Calculated properties

amorphous SiO2 with 4.1 OH/nm², reaction O-[C5H13O2Si]* + Hf(MeCp)2Me(OMe) → O-Hf(MeCp)2(OMe)* + [C5H13O2Si]Me (Hf(MeCp)2Me(OMe) = methoxo(methyl)bis(methylcyclopentadienyl)hafnium) at a full inhibitor layer of trimethoxy(propyl)silane (bound by Si(nPr)(OMe)3 + H* → SiC5H13O2* + CH4O; 2.8 per nm²), less one molecule per cell,, 1.45 nm² cell / HSE06-D3(BJ)//r2SCAN+rVV10 (remark: not checked against measurements; a spectator ligand has slipped on or left its metal; an unconfirmed saddle; one patch of a glass that a learned potential made; the slab has a lower form) / transition-state energy relative to the separated reactants 1.71 eV / activation barrier from the adsorbed state 2.61 eV
a-Si3N4 with 4.3 NH2/nm² and 4.3 NH/nm², reaction [C2H3O2]* + Hf(NEtMe)4 → NEtMe* + [C2H3O2]Hf(NEtMe)3 (Hf(NEtMe)4 = tetrakis(ethylmethylamido)hafnium) at a full inhibitor layer of acetic acid (bound by AcOH + NH2* → C2H3O2* + NH3; 4.3 per nm²), 1.16 nm² cell / rev-vdW-DF2//r2SCAN+rVV10 (remark: not checked against measurements; from a constrained structure, not a true saddle; its edge-sharing tetrahedra may be unusually reactive; one patch of a glass that a learned potential made; the slab has a lower form) / transition-state energy relative to the separated reactants 1.91 eV
clean (0001) surface of ruthenium, reaction [C6H6N]* + Ru(cymene)(chd) → [C6H6N]Ru(cymene)* + chd (Ru(cymene)(chd) = (1,3-cyclohexadiene)(p-cymene)ruthenium) at a full inhibitor layer of aniline (bound by aniline → C6H6N* + ½ H2; 1.9 per nm²), 1.57 nm² cell / optB88-vdW//r2SCAN+rVV10 (remark: not checked against measurements; from a constrained structure, not a true saddle) / transition-state energy relative to the separated reactants 1.02 eV / activation barrier from the adsorbed state 2.33 eV
amorphous Al2O3 with 7.2 OH/nm², reaction O-[C6H15Si]* + MoO2Cl2 → O-MoOCl2(O[C6H15Si])* at a full inhibitor layer of butyl(dimethylamino)dimethylsilane (bound by SiMe2(nBu)(NMe2) + H* → SiC6H15* + C2H7N; 2.7 per nm²), less one molecule per cell,, 1.11 nm² cell / ωB97M-V//r2SCAN+rVV10 (remark: not checked against measurements; an unconfirmed saddle; one patch of a glass that a learned potential made; the reference layer relaxed to a lower form; the slab has a lower form) / transition-state energy relative to the separated reactants 0.18 eV / activation barrier from the adsorbed state 1.24 eV
clean (110) surface of tungsten, reaction MoO2Cl2 → MoOCl2* + O* at a full inhibitor layer of pyridine (bound by pyridine → C5H4N* + ½ H2; 4.7 per nm²), 1.48 nm² cell / rev-vdW-DF2//r2SCAN+rVV10 (remark: not checked against measurements; the inhibitors move aside, over an unknown barrier; the top may be a constrained point on the way into the layer) / transition-state energy relative to the separated reactants -0.26 eV / ΔE‡ shift of the TS level by the inhibitor (inhibited − uninhibited, best site on each) 4.11 eV
amorphous HfO2 with 6.7 OH/nm², reaction [C2H5S]* + HfCp(NMe2)3 → NMe2* + [C2H5S]Hf(C5H5)(NMe2)2 (HfCp(NMe2)3 = (cyclopentadienyl)tris(dimethylamido)hafnium) at a full inhibitor layer of ethanethiol (bound by EtSH + OH* → C2H5S* + H2O; 3.3 per nm²), 1.19 nm² cell / r2SCAN+rVV10 (remark: not checked against measurements; an unconfirmed saddle; one patch of a glass that a learned potential made) / transition-state energy relative to the separated reactants 0.47 eV / activation barrier from the adsorbed state 1.36 eV